Computed values

Crystal & Space group & System & Functional & Result \\
\hline
Al5 N3 P2 & I4/mmm & fixed Al5N3As2 cell & HSE06 & density of states N(E) averaged over approximately E_F ± 0.2 eV 0.110 states/eV per atom \\
Ru5InAl4 & P4/mmm & on the lattice of Fe5InAl4 & BLYP & density of states N(E) averaged over approximately E_F ± 0.2 eV 0.745 states/eV per atom \\
Au4 In1 Sb3 & Cmmm & biaxial ε_∥ = -0.75%, (010) plane & r2SCAN & density of states N(E) averaged over approximately E_F ± 0.2 eV 0.451 states/eV per atom; total energy per atom referenced to zero strain 1.540 meV atom⁻¹; mean in-plane stress (negative in compression) -1.310 GPa \\
Fe3 Pt2 & P-3m1 & - & LDA & density of states N(E) averaged over approximately E_F ± 0.2 eV 1.156 states/eV per atom; degree of spin polarisation around E_F -79.35 %; maximum local spin moment 2.923 Bohr magnetons \\
VAu & P4/mmm & -1.5% uniaxial strain along [001] & rSCAN & density of states N(E) averaged over approximately E_F ± 0.2 eV 1.250 states/eV per atom; ⟨v_F⟩ 3.449 10⁵ m/s \\
Ba1 Ni1 O5 Pd1 Y1 & P4mm & - & PBEsol & density of states N(E) averaged over approximately E_F ± 0.2 eV 0.293 states/eV per atom \\
TaW2Pb & Ama2 & - & SCAN & density of states N(E) averaged over approximately E_F ± 0.2 eV 0.466 states/eV per atom \\
Hf1 Lu3 N4 Sc1 & Cm & +4.5% shear, axes [010] and [100] & WC & density of states N(E) averaged over approximately E_F ± 0.2 eV 0.301 states/eV per atom \\
Cd4 S2 Se1 Te1 & R3m & - & PBEsol & density of states N(E) averaged over approximately E_F ± 0.2 eV 0.174 states/eV per atom \\
ScPo (scandium polonide) & P63/mmc & - & PBEsol+SOC & density of states N(E) averaged over approximately E_F ± 0.2 eV 0.950 states/eV per atom \\
As1 Cu1 P1 Zr2 & P3m1 & P = 10 GPa & PBEsol & density of states N(E) averaged over approximately E_F ± 0.2 eV 0.474 states/eV per atom \\
Al3 Co1 W2 & R-3m & biaxial ε_∥ = -3%, (0001) plane & MGGAC & density of states N(E) averaged over approximately E_F ± 0.2 eV 0.262 states/eV per atom \\